Crystal; Method; Result
hexagonal Ta₂AlC(0001) on hexagonal GaN(0001)B, coincidence cell 3; r2SCAN+rVV10; "shortest distance across 2.32 Å; interface dipole 0.344 eV"
tetragonal TiSb₂(110) on B1 NaI(100), coincidence cell 2; r2SCAN+rVV10; "shortest distance across 3.55 Å; interface dipole 0.0363 eV"
rock-salt InTe(100) on cubic KCl(100), coincidence cell 2; r2SCAN+rVV10; "shortest distance across 3.07 Å; interface dipole 0.701 eV"
γ′-Cu₃Al(100) on cubic BP(110); r2SCAN+rVV10; "shortest distance across 2.10 Å; interface dipole -0.492 eV"
orthorhombic Pd₇Se₄(010) on cubic CaS(100); r2SCAN+rVV10; "shortest distance across 2.35 Å; interface dipole 1.30 eV"
orthorhombic FeAl₆(111) on trigonal MgI₂(0001); r2SCAN+rVV10; "shortest distance across 3.51 Å; interface dipole 0.461 eV"
I4/mcm Zr2Si(101) on Fm-3m CaF2(110); r2SCAN+rVV10; "shortest distance across 2.16 Å; interface dipole 1.84 eV"
cubic ErSb(100) on cubic ZnS(100); r2SCAN+rVV10; "shortest distance across 2.56 Å; interface dipole -0.238 eV"
Fm-3m Au(111) on P-6m2 GaSe(0001); r2SCAN+rVV10; "shortest distance across 3.17 Å; interface dipole 0.941 eV"
cubic LaNi₂(111) on cubic AlSb(111)A, coincidence cell 3; r2SCAN+rVV10; "shortest distance across 2.40 Å; interface dipole -0.430 eV"
rhombohedral Ni₃Se₂(10-11) on hexagonal InN(11-20); r2SCAN+rVV10; "shortest distance across 1.96 Å; interface dipole 0.0963 eV"
trigonal Co₂AlSi₂(01-11) on orthorhombic V₂MoO₈(010); r2SCAN+rVV10; "shortest distance across 1.69 Å; interface dipole -1.33 eV"
tetragonal Mo₃B₂(100) on rhombohedral Ba₃As₂O₈(01-12); r2SCAN+rVV10; "shortest distance across 2.04 Å; interface dipole 2.06 eV"
cubic CaO(100) on cubic SiC₂N₄(100); r2SCAN+rVV10; shortest distance across 1.65 Å
Fm-3m Au(111) on Pm-3m CsPbBr3(110), fit 3; r2SCAN+rVV10; "shortest distance across 2.65 Å; interface dipole 0.286 eV"
Pm-3m LaZn(111) on Fd-3m C(111), fit 3; r2SCAN+rVV10; shortest distance across 2.02 Å
fcc Cu(100) on perovskite CaSnO₃(010); r2SCAN+rVV10; "shortest distance across 1.99 Å; interface dipole -0.0716 eV"
cubic HfN(100) on hexagonal AlN(10-10); r2SCAN+rVV10; "shortest distance across 2.29 Å; interface dipole -1.28 eV"
Fddd TiSi2(001) on Pm-3m BaSnO3(110), fit 2; r2SCAN+rVV10; "shortest distance across 1.68 Å; interface dipole -0.973 eV"
α-Al(100) on cubic SnTe(100); r2SCAN+rVV10; "shortest distance across 2.86 Å; interface dipole 0.232 eV"
rhombohedral LiPb(11-20) on cubic Pd₁₆S₇(110); r2SCAN+rVV10; shortest distance across 2.30 Å
R-3m CuRhO2(01-12) on F-43m SiC(100); r2SCAN+rVV10; shortest distance across 1.68 Å
β-Ta₂N(10-10) on orthorhombic ZnSiN₂(010); r2SCAN+rVV10; "shortest distance across 1.98 Å; interface dipole -0.519 eV"
MAX-phase Ti₂AlN(0001) on trigonal MgBr₂(0001); r2SCAN+rVV10; "shortest distance across 3.26 Å; interface dipole 1.31 eV"